compound	system	functional	remark	result
γ-InSe (R3m) with Zn on 3.12% of the In sites (5.3×10²⁰ cm⁻³)	bulk layered crystal, periodic array of neutral dopants, site beside 3 Se and 1 In (in its layer's lower half, along z), at the undoped r2SCAN+rVV10 lattice, site symmetry 3m, no spin-orbit coupling	TASK on r²SCAN+rVV10 geometries	the same calculation in HSE06 missed its lab check; another form is close in energy, and other methods may prefer it	Burstein–Moss shift ΔE_BM (undoped host, rigid bands, same hole concentration) 0.607 eV; optical effective mass of the undoped host at the same hole concentration in the rigid-band approximation 0.579 m_0; unscreened plasma energy of the undoped host in the rigid-band approximation at the same hole concentration 1.12 eV
ZnTe (F-43m) with N on 3.12% of the Te sites (5.6×10²⁰ cm⁻³)	periodic array of neutral dopants, at the undoped r2SCAN+rVV10 lattice, no spin-orbit coupling	r2SCAN meta-GGA	the same calculation in HSE06 missed its lab check	shift of the absorption edge to higher energy -0.180 eV; m*_opt (holes) 0.549 m_0; Drude plasma frequency 1.18 eV
Ta-doped ZnO (P63mc, 1.39% of Zn sites substituted, 5.9×10²⁰ cm⁻³)	neutral dopants in a periodic supercell, lattice constants fixed at the undoped r2SCAN values, 3m site symmetry, without SOC	TASK on r²SCAN geometries	the same calculation in HSE06 missed its lab check; another form is close in energy, and other methods may prefer it	Moss–Burstein shift from rigid-band filling of the pure host to the same electron concentration 0.882 eV; electron optical mass (pristine host, rigid-band model, same carrier concentration) 0.398 m_0; unscreened plasma energy of the undoped host in the rigid-band approximation at the same electron concentration 1.43 eV
wurtzite CdSe (P63mc) with Br on 6.25% of the Se sites (1.1×10²¹ cm⁻³)	periodic array of neutral dopants, at the undoped r2SCAN+rVV10 lattice, no spin-orbit coupling	LAK on r²SCAN geometries	the same calculation in HSE06 missed its lab check	Moss–Burstein shift from rigid-band filling of the pure host to the same electron concentration 1.501 eV; electron optical mass (pristine host, rigid-band model, same carrier concentration) 0.471 m_0; unscreened plasma energy of the undoped host in the rigid-band approximation at the same electron concentration 1.79 eV
cubic ZnS (F-43m) with Cl on 1.56% of the S sites (4.0×10²⁰ cm⁻³)	periodic array of neutral dopants, at the undoped r2SCAN lattice, no spin-orbit coupling	LAK on r²SCAN geometries	the same calculation in HSE06 missed its lab check	Moss–Burstein shift from rigid-band filling of the pure host to the same electron concentration 0.742 eV; electron optical mass (pristine host, rigid-band model, same carrier concentration) 0.375 m_0; unscreened plasma energy of the undoped host in the rigid-band approximation at the same electron concentration 1.21 eV
GaAlAs2 (P-4m2) with Se on 3.12% of the As sites (6.8×10²⁰ cm⁻³)	ordered alloy, periodic array of neutral dopants, at the undoped r2SCAN lattice, no spin-orbit coupling	r2SCAN meta-GGA	the same calculation in HSE06 missed its lab check	Moss–Burstein shift from rigid-band filling of the pure host to the same electron concentration 0.374 eV; electron optical mass (pristine host, rigid-band model, same carrier concentration) 0.329 m_0; unscreened plasma energy of the undoped host in the rigid-band approximation at the same electron concentration 1.69 eV
CdTe (F-43m) with Al on 3.12% of the Cd sites (4.5×10²⁰ cm⁻³)	periodic array of neutral dopants, at the undoped r2SCAN+rVV10 lattice, no spin-orbit coupling	HSE06 on r²SCAN geometries	this method missed its lab check; the sampled k-points may miss some valleys	increase in the absorption threshold energy on adding the same number of electrons to the undoped host in jellium 1.110 eV; electron effective mass from the plasma frequency (undoped host in jellium, same n) 0.338 m_0; unscreened plasma frequency of the undoped host with the same number of electrons in a jellium background 1.36 eV
Mg-doped Ge (Fd-3m, 3.4×10²⁰ cm⁻³, 0.781 at.% substitutional Mg)	periodically repeated neutral dopants, lattice constants fixed at the undoped r2SCAN values, no SOC, L-point conduction band edge	TASK on r²SCAN geometries	the same calculation in HSE06 missed its lab check	Burstein–Moss shift ΔE_BM (undoped host, rigid bands, same hole concentration) 0.671 eV; optical effective mass of the undoped host at the same hole concentration in the rigid-band approximation 0.267 m_0; unscreened plasma energy of the undoped host in the rigid-band approximation at the same hole concentration 1.88 eV
GaAlAs2 (P-4m2) with Be on 3.12% of the Al sites (3.4×10²⁰ cm⁻³)	ordered alloy, periodic array of neutral dopants, at the undoped r2SCAN lattice, no spin-orbit coupling	LAK on r²SCAN geometries	the same calculation in HSE06 missed its lab check	Burstein–Moss shift ΔE_BM (undoped host, rigid bands, same hole concentration) 0.153 eV; optical effective mass of the undoped host at the same hole concentration in the rigid-band approximation 0.483 m_0; unscreened plasma energy of the undoped host in the rigid-band approximation at the same hole concentration 0.988 eV
InN (hexagonal, P63mc) with 6.25% Te occupancy on the N site (2.0×10²¹ cm⁻³)	neutral dopants on a regular lattice, r2SCAN cell of the dopant-free crystal, SOC off	TASK on r²SCAN geometries	the same calculation in HSE06 missed its lab check	Moss–Burstein shift from rigid-band filling of the pure host to the same electron concentration 2.334 eV; electron optical mass (pristine host, rigid-band model, same carrier concentration) 0.525 m_0; unscreened plasma energy of the undoped host in the rigid-band approximation at the same electron concentration 2.30 eV
γ-InSe in space group R3m with Br on 2% of its Se sites, N(Br) = 3.4×10²⁰ cm⁻³	bulk layered crystal, ordered array of neutral dopants, site bonded to 3 In in the upper half of its layer (along z), undoped r2SCAN+rVV10 lattice, site symmetry 3m, no SOC	r²SCAN on r²SCAN+rVV10 geometries	the same calculation in HSE06 missed its lab check; another form is close in energy, and other methods may prefer it; the sampled k-points may miss some valleys	increase in the absorption threshold energy on adding the same number of electrons to the undoped host in jellium 0.826 eV; electron effective mass from the plasma frequency (undoped host in jellium, same n) 0.314 m_0; unscreened plasma frequency of the undoped host with the same number of electrons in a jellium background 1.22 eV
CdTe (F-43m) with N on 1.56% of the Te sites (2.3×10²⁰ cm⁻³)	periodic array of neutral dopants, at the undoped r2SCAN+rVV10 lattice, no spin-orbit coupling	r2SCAN meta-GGA	the same calculation in HSE06 missed its lab check	Burstein–Moss shift ΔE_BM (undoped host, rigid bands, same hole concentration) 0.161 eV; optical effective mass of the undoped host at the same hole concentration in the rigid-band approximation 0.599 m_0; unscreened plasma energy of the undoped host in the rigid-band approximation at the same hole concentration 0.721 eV
MgZnO2 (Pmc2₁) containing 6.6×10²⁰ cm⁻³ In dopants on Zn sites (In occupancy of 3.12% of the Zn sites)	ordered alloy, neutral dopants in a periodic supercell, undoped r2SCAN lattice parameters, without SOC	LAK on r²SCAN geometries	the same calculation in HSE06 missed its lab check	Moss–Burstein shift from rigid-band filling of the pure host to the same electron concentration 0.746 eV; electron optical mass (pristine host, rigid-band model, same carrier concentration) 0.441 m_0; unscreened plasma energy of the undoped host in the rigid-band approximation at the same electron concentration 1.44 eV
Mn-substituted InAs (F-43m, 3.12% Mn occupancy on the In site, 5.6×10²⁰ cm⁻³)	neutral dopants in a periodic supercell, lattice constants fixed at the undoped r2SCAN+rVV10 values, without SOC	LAK on r²SCAN geometries	the same calculation in HSE06 missed its lab check	shift of the absorption edge to higher energy 0.149 eV; m*_opt (holes) 0.529 m_0; Drude plasma frequency 1.20 eV
Cu-substituted CdTe (F-43m, 3.12% Cu occupancy on the Cd site, 4.5×10²⁰ cm⁻³)	neutral dopants in a periodic supercell, lattice constants fixed at the undoped r2SCAN+rVV10 values, without SOC	TASK on r²SCAN geometries	the same calculation in HSE06 missed its lab check	Burstein–Moss shift ΔE_BM (undoped host, rigid bands, same hole concentration) 0.241 eV; optical effective mass of the undoped host at the same hole concentration in the rigid-band approximation 0.619 m_0; unscreened plasma energy of the undoped host in the rigid-band approximation at the same hole concentration 1.00 eV
R3m phase of InGaZnO4 with iodine impurities occupying 1.56% of the oxygen lattice sites (7.7×10²⁰ per cm³)	Ga and Zn in separate layers, periodic neutral dopants, site beside 1 Ga and 3 Zn, undoped r2SCAN lattice, no SOC	r2SCAN meta-GGA	the same calculation in HSE06 missed its lab check	Moss–Burstein shift from rigid-band filling of the pure host to the same electron concentration 1.005 eV; electron optical mass (pristine host, rigid-band model, same carrier concentration) 0.391 m_0; unscreened plasma energy of the undoped host in the rigid-band approximation at the same electron concentration 1.64 eV
Ce_Mg-doped MgZnO2 (Pmc21) at 12.5% site fraction, 2.6×10²¹ Ce/cm³	ordered alloy, neutral dopants in a periodic supercell, undoped r2SCAN lattice parameters, without SOC	TASK on r²SCAN geometries	the same calculation in HSE06 missed its lab check	Moss–Burstein shift from rigid-band filling of the pure host to the same electron concentration 1.508 eV; electron optical mass (pristine host, rigid-band model, same carrier concentration) 0.599 m_0; unscreened plasma energy of the undoped host in the rigid-band approximation at the same electron concentration 2.47 eV
Be-doped GaSb (F-43m, 6.25% of Ga sites substituted, 1.1×10²¹ cm⁻³)	neutral dopants in a periodic supercell, lattice constants fixed at the undoped r2SCAN+rVV10 values, without SOC	LAK on r²SCAN geometries	the same calculation in HSE06 missed its lab check	Burstein–Moss shift ΔE_BM (undoped host, rigid bands, same hole concentration) 0.706 eV; optical effective mass of the undoped host at the same hole concentration in the rigid-band approximation 0.354 m_0; unscreened plasma energy of the undoped host in the rigid-band approximation at the same hole concentration 2.07 eV
Zr_Mg-doped MgZnO2 (Pmc21) at 6.25% site fraction, 1.3×10²¹ Zr/cm³	ordered alloy, neutral dopants in a periodic supercell, undoped r2SCAN lattice parameters, without SOC	LAK on r²SCAN geometries	the same calculation in HSE06 missed its lab check	Moss–Burstein shift from rigid-band filling of the pure host to the same electron concentration 1.577 eV; electron optical mass (pristine host, rigid-band model, same carrier concentration) 0.596 m_0; unscreened plasma energy of the undoped host in the rigid-band approximation at the same electron concentration 2.47 eV
P-substituted ZnSe (F-43m, 1.56% P occupancy on the Se site, 3.4×10²⁰ cm⁻³)	neutral dopants on a regular lattice, r2SCAN cell of the dopant-free crystal, SOC off	r2SCAN meta-GGA	the same calculation in HSE06 missed its lab check	shift of the absorption edge to higher energy 0.122 eV; m*_opt (holes) 0.785 m_0; Drude plasma frequency 0.777 eV
cubic ZnS (F-43m) with Br on 3.12% of the S sites (8.0×10²⁰ cm⁻³)	periodic array of neutral dopants, at the undoped r2SCAN lattice, no spin-orbit coupling	r2SCAN meta-GGA	the same calculation in HSE06 missed its lab check	Moss–Burstein shift from rigid-band filling of the pure host to the same electron concentration 1.116 eV; electron optical mass (pristine host, rigid-band model, same carrier concentration) 0.455 m_0; unscreened plasma energy of the undoped host in the rigid-band approximation at the same electron concentration 1.56 eV
ZnSe (F-43m) with Na on 3.12% of the Zn sites (6.9×10²⁰ cm⁻³)	periodic array of neutral dopants, at the undoped r2SCAN lattice, no spin-orbit coupling	LAK on r²SCAN geometries	the same calculation in HSE06 missed its lab check	Burstein–Moss shift ΔE_BM (undoped host, rigid bands, same hole concentration) 0.270 eV; optical effective mass of the undoped host at the same hole concentration in the rigid-band approximation 0.718 m_0; unscreened plasma energy of the undoped host in the rigid-band approximation at the same hole concentration 1.15 eV
Hg-substituted InAs (F-43m, 1.56% Hg occupancy on the In site, 2.8×10²⁰ cm⁻³)	neutral dopants in a periodic supercell, lattice constants fixed at the undoped r2SCAN+rVV10 values, without SOC	LAK on r²SCAN geometries	the same calculation in HSE06 missed its lab check	Burstein–Moss shift ΔE_BM (undoped host, rigid bands, same hole concentration) 0.239 eV; optical effective mass of the undoped host at the same hole concentration in the rigid-band approximation 0.482 m_0; unscreened plasma energy of the undoped host in the rigid-band approximation at the same hole concentration 0.891 eV
Br-doped ZnSe (F-43m, 6.25% of Se sites substituted, 1.4×10²¹ cm⁻³)	neutral dopants on a regular lattice, r2SCAN cell of the dopant-free crystal, SOC off	r2SCAN meta-GGA	the same calculation in HSE06 missed its lab check	Moss–Burstein shift from rigid-band filling of the pure host to the same electron concentration 1.477 eV; electron optical mass (pristine host, rigid-band model, same carrier concentration) 0.409 m_0; unscreened plasma energy of the undoped host in the rigid-band approximation at the same electron concentration 2.15 eV